Computed values

Crystal, Symmetry, Case, Method, Remark, Surface energy [J/m2]
indium gallium antimonide (InGaSb2), No. 156, "(11-20) surface plane, 4.5 Å film", WC, doubtful: it includes the strain energy of another functional's geometry, 0.40
CrB4 (chromium tetraboride), No. 71, "(110) surface plane, 9.6 Å film", SevenNet-0 (machine-learned potential), -, 2.37
TiMo, Cmmm, "(010) surface, 9.3 Å film", LDA, -, 2.59
hafnium zirconium carbide (Hf2ZrC3), No. 164, "(10-10) surface plane, 11.4 Å film", WC, doubtful: it includes the strain energy of another functional's geometry, 4.18
LaSiGeTaO8, I-4m2, "(100) surface, 3.5 Å film", PBEsol, -, 0.90
Mg2SnO4, Pbam, "(100) surface, 13.0 Å film", PBE, -, 1.52
chalcopyrite CdGeP2, I-42d, "(110) surface, 6.1 Å film", SevenNet-l3i5 (machine-learned potential), -, 0.56
Heusler VMn2Al, No. 225, "(110) surface plane, 8.1 Å film", r2SCAN, doubtful, 1.95